pristine monoclinic HfO<sub>2</sub>(-111), O atom (bonded to C; one of 3 alike) of intact adsorbed dicobalt hexacarbonyl tert-butylacetylene, adsorption density 0.76 nm⁻²; r2SCAN ΔSCF on r2SCAN+rVV10 geometries (remark: its lab check passed, but had no case like this; at best metastable, as a reacted form is lower); initial-state term of ΔE<sub>B</sub>(O 1s) relative to the substrate line 2.19 eV
wurtzite ZnS with Mg on 50% of the cation sites, stress-free, one quasi-random Zn24Mg24S48 cell, uniform polarization reversal through the layered hexagonal structure; HSE06 on r2SCAN+rVV10 geometries (remark: not checked against measurements); energy barrier for polarization reversal 205.1 meV per formula unit
the gas-phase reaction CH3C(O)OH + SiCl(OSiH3)3 → HCl + Si(OSiH3)3(OC(O)(CH3)), second reactant: a molecular model of a chloride; surface modeled: silica; ωB97X-D3(BJ); ΔS of reaction at 1 bar and 298 K -47.1 J/(mol K)
Zn<sub>2</sub>SnO<sub>4</sub> (P<sub>4122</sub>) doped to 3.1×10²¹ cm⁻³ with Ti on the Sn sublattice (25% of sites), periodically doped with neutral impurities, r2SCAN cell parameters from before doping, excluding SOC; LAK on r2SCAN geometries (remark: not checked against measurements); average position of the lowest Ti d state in the conduction band above E<sub>VBM</sub> 3.72 eV; bottom of the first Ti d level in the conduction band relative to the valence band top 3.46 eV; top of the lowest Ti d level in the conduction band above the valence band edge 3.97 eV; occupation of the lowest conduction-band Ti d level 0.0 %; Ti character of the lowest Ti d-derived conduction-band level 83 %
β-Si<sub>3</sub>N<sub>4</sub>(0001) with NH<sub>2</sub> and NH coverages of 6.0 and 6.0 nm⁻², etch step (*N)2(*NH)Si(OH) + H2O(g) + NH3(g) → (*N)2Si(OH)2···*NH2 + NH3(g) (H2O adding across the Si-N back bond (to *NH), with NH3 as the proton's relay), lateral cell size: 1.50 nm²; r2SCAN+rVV10; dipole moment change Δμ<sub>z</sub> per cell (z pointing out of the surface, after minus before the step, any volatile product removed) 0.08 e Å
HfZrO4 (Pc), Ag on Hf's site, polar orthorhombic phase, Hf and Zr in alternate (001) planes, charge +1, spin 1, about C1 symmetry; PBEsol on HSE06 geometries (remark: a lower, rearranged state exists); total spin-up minus spin-down population of the Ag atoms 0.12 electrons; total spin-up minus spin-down population of the Hf atoms -0.01 electrons; total spin-up minus spin-down population of the O atoms 1.92 electrons; total spin-up minus spin-down population of the Zr atoms -0.03 electrons
bare W(100) following fluorine adsorption, 1.3 × 10¹⁴ cm⁻² F added, removal of one surface atom as WF(g), in-plane supercell area: 0.80 nm2; r2SCAN+rVV10 (remark: not checked against measurements; an upper bound; r2SCAN+rVV10's magnetism here may be an artefact); ΔE<sub>removal</sub> at the most favorable site found, with any ligands drawn from the surface 8.97 eV
α-quartz GeO<sub>2</sub> (P3<sub>1</sub>21, no. 152), Hf–Hf complex (Hf<sub>Ge</sub>–Hf<sub>Ge</sub>), charge +1, spin 1/2, about C1 symmetry, nucleus: Hf with 4 O at 1.91 to 2.09 Å, part of the defect, 2.09 Å from the atom with the most spin; DD-PBE0 on HSE06 geometries (remark: a lower, rearranged state exists; the isotropic part lacks core polarization); A<sub>iso</sub>(¹⁷⁷Hf) -26.4 MHz; dipolar ¹⁷⁷Hf hyperfine coupling constant T (A∥ = a<sub>iso</sub> + 2T) 3.88 MHz
α-cristobalite SiO2(101) with 4.9 single silanols per nm², band of the symmetric Hf-C stretch of CH bonded to two C and Hf (mixed with the skeletal bend at Hf bonded to five C and three O; one mode per cell) at the reacting site before the step O-Hf(C5H5)(OH)2* + H2O → O-Hf(OH)3* + CpH (earlier: HfCp(NMe2)3 binds at O-H and loses NMe2 as HNMe2, then H2O replaces the grafted group's NMe2 with OH, releasing HNMe2 (twice)), 1.6 nm² cell; rev-vdW-DF2 (remark: not checked against measurements; less sure, as it couples to atoms that were held); I<sub>IR</sub> per cell (E ⊥ surface) 9.3 km/mol
Co2 Si1 (Pnma, no. 62), disorder due to antisite defects, Bragg–Williams S = 0.51 (1 perfect order, 0 complete disorder), ferromagnetic initial moments, no thermal vibrations, orientationally averaged; r2SCAN + Kubo-Greenwood on PBEsol geometries (remark: not checked against measurements; may be somewhat high, as the method gives the perfect crystal a resistivity too; unreliable and perhaps mostly an artifact, as the method gives even the perfect crystal a sizable resistivity; the host has few or slow carriers, so it may be off severalfold; any ferromagnetism of this host is weak, and may not be real; a cell changed shape, which a film might not allow; this functional tends to overestimate metals' moments); spin-up residual resistivity (spin parallel to the initial moments) 170 μΩ·cm; residual electrical resistivity of the down-spin subband alone (initial moments taken as spin up) 420 μΩ·cm
amorphous In-Ga-Zn oxide (In:Ga:Zn = 4:1:1), O atom (bonded to 4 In; 2.76 Å from the defect) at an O vacancy (charge 0; the missing O was bonded to 3 In; nearest metals In at 1.5 Å, In at 2.3 Å, In at 2.8 Å, In at 3.8 Å and In at 3.9 Å); HSE06 on r2SCAN geometries (remark: such values missed their lab check; a learned potential made the glass; includes a lasting rearrangement of the glass; the sign means little, as η is near 1); ¹⁷O C_Q -2.26 MHz
hydroxylated bixbyite In2O3(111), with 3.4 bridging OH per nm², N atom (in C9H17N2Zr; bonded to 2 C and Zr) of the adsorbed product of the step O-H* + ZrCp(NMe2)3 → O-Zr(C5H5)(NMe2)2* + HNMe2, coverage 0.56 per nm²; PBEsol ΔSCF on r2SCAN+rVV10 geometries (remark: its lab check passed, but had no case like this; the product may have lower forms); N 1s BE (vs. E<sub>vac</sub> of the adsorbate-free surface, one-point calibration to experiment) 402.71 eV
ALD surface step HI* + F* → HF* + I* on Mo(110) with 10.7 nm⁻² of preadsorbed F, periodic surface cell of 1.12 square nanometres; harmonic transition-state theory on RPBE//rev-vdW-DF2 (remark: an adsorbed state may be short-lived; the layer rearranges into a higher form than its reference, and a lower one may exist; the layer has a lower arrangement that the search missed); log10(k<sub>f</sub>/s⁻¹) at 200 °C, per site at unit coverages 9.1; log10(k<sub>f</sub>/s⁻¹) at 300 °C, per site at unit coverages 9.7; log10(k<sub>f</sub>/s⁻¹) at 400 °C, per site at unit coverages 10.1; log10(k<sub>rev</sub>/s⁻¹) at 300 °C, per site at unit coverages 1.8
Ru(10-10) + 1.1 O nm⁻² (terrace), etch step *Ru + *O → RuO(g) (the Ru is an adatom, and takes O from the terrace), in-plane supercell area: 0.92 nm2; r2SCAN+rVV10 (remark: a structure isn't fully relaxed; its electronic state is in doubt; r2SCAN+rVV10's magnetism here may be an artefact); ZPE(TS) − ZPE(IS) -0.03 eV
CH<sub>2</sub>CNH* → CH<sub>2</sub>CN* + H* on Co/Si-terminated CoSi<sub>2</sub>(110); harmonic transition-state theory on RPBE//rev-vdW-DF2; base-10 logarithm of the forward reaction rate constant in s⁻¹ at 200 °C 1.2; base-10 logarithm of the forward reaction rate constant in s⁻¹ at 300 °C 3.3; base-10 logarithm of the forward reaction rate constant in s⁻¹ at 400 °C 4.8; log10(k<sub>rev</sub>/s⁻¹) at 300 °C, per site at unit coverages 8.1; log10 of the probability of reaction per surface impingement from the gas at 300 °C -2.6
ordered Mg<sub>0.75</sub>Cd<sub>0.25</sub>Te (P-43m, no. 215), Na substituting for Cd, ordered structure, atoms exchanged with the bulk elements; rev-vdW-DF2 with HSE06 band edges (remark: not checked against measurements); ΔH<sub>f</sub> (E<sub>F</sub> = E<sub>VBM</sub> + E<sub>g</sub>/2) -0.09 eV; energetically most favorable charge state, Fermi level halfway between VBM and CBM -1 e
inward diffusion of B on Mo/Si-terminated MoSi<sub>2</sub> (110) (tetragonal), boron coverage 1.9 nm⁻², from the most favorable site on the surface to the most favorable one at most 2.15 Å beneath it; r2SCAN+rVV10 on rescaled rev-vdW-DF2 geometries (remark: not checked against measurements; the highest saddle may be that of a move along the surface; the saddle leads to a state with a displaced host atom); effective barrier for the overall process, ZPE not included 0.27 eV
OH-covered wurtzite ZnO(0001) with 5.6 bridging OH groups per nm², reaction O-Sn(OMe)3* + H2O → O-Sn(OH)(OMe)2* + MeOH (co-reactant's ligand exchange; following O-H* + Sn(OMe)4 → O-Sn(OMe)3* + MeOH; the grafted Sn is bonded to one O and one OH of the surface), 1.08 nm² simulation cell; transition-state theory on HSE06-D3(BJ)//r2SCAN+rVV10 (remark: r2SCAN+rVV10 missed its lab check on barriers; a higher saddle may lie on the way; the barrier may be largely the molecule's release from another site; the polar slab has an unscreened field; the products lie above the transition state); log10(rate/s⁻¹) per free site from the gas at 1 Torr, 300 °C 4.7; log10(rate/s⁻¹) per free site from the gas at 1 Torr, 400 °C 4.3; common logarithm of the rate constant in s⁻¹ for the adsorbed reactant to cross the barrier at 100 °C 2.4; common logarithm of the rate constant in s⁻¹ for the adsorbed reactant to cross the barrier at 200 °C 4.9; common logarithm of the rate constant in s⁻¹ for the adsorbed reactant to cross the barrier at 300 °C 6.5; common logarithm of the rate constant in s⁻¹ for the adsorbed reactant to cross the barrier at 400 °C 7.6
reactant complex of the gas-phase ligand exchange MoO2(acac)2 + BCl3 → MoO2(acac)Cl + BCl2OC(CH3)(CHC(CH3)(O)), singlet; acac: acetylacetonate; PW6B95-D3(BJ)//ωB97X-D3(BJ) (ωB97X-V for some structures) (remark: not checked against measurements); H − H(separated reactants) at 298 K -82.7 kJ/mol
GeSe (amorphous), reaction Ge-Ge + HCl → Ge-Cl + H-Ge of one molecule with one Ge-Ge bond, one bond, 2.6 Å, low-TS site, attacked Ge: 3 Se, 1 Ge, leaving Ge: 2 Se, 1 Ge, at 92° and 93° to the bond; r2SCAN+rVV10 (remark: this method missed its lab check on reaction energies; a learned potential made the glass; the attacked bond doesn't fully break); Δ<sub>r</sub>G at 25 °C and gas partial pressures of 1 bar each 0.78 eV; Δ<sub>r</sub>G at 400 °C and gas partial pressures of 1 bar each 1.37 eV; Δ<sub>r</sub>G at 900 °C and gas partial pressures of 1 bar each 2.11 eV
gas-phase proton-transfer reaction TaBr<sub>2</sub>I<sub>3</sub> + HI → TaBrI<sub>4</sub> + HBr; PW6B95-D3(BJ)//ωB97X-D3(BJ) (remark: the same calculation in ωB97M-V missed its lab check on activation energies); enthalpy of activation at 298 K (singlet pathway, from separated reactants) 16.1 kJ/mol
Si, Ga–Se complex (Ga<sub>Si</sub>–Se<sub>Si</sub>), q = 0, S = 1/2, approximately C_3v symmetry; PBEsol on HSE06 geometries (remark: probably depends on the cell's size); total spin-up minus spin-down population of the Ga atoms 0.03 electrons; total spin-up minus spin-down population of the Se atoms 0.04 electrons; total spin-up minus spin-down population of the Si atoms 0.94 electrons
Zn/W co-substituted wurtzite GaN with cation-site fractions of 37.5% Zn and 12.5% W, zero pressure, one Ga<sub>24</sub>Zn<sub>18</sub>W<sub>6</sub>N<sub>48</sub> SQS; hybrid DFT (HSE06) (remark: not checked against measurements); longitudinal wave velocity along the c axis at constant electric displacement 5.96 km/s
zircon (ZrSiO<sub>4</sub>), Co substituting for Si; DFT (r2SCAN) (remark: this charge state isn't settled); nearest-neighbour Co–O distance, charge state -1 1.80 Å; displacement of Co from the lattice site in charge state -1 0.00 Å; nearest-neighbour Co–O distance, charge state -2 1.85 Å; displacement of Co from the lattice site in charge state -2 0.00 Å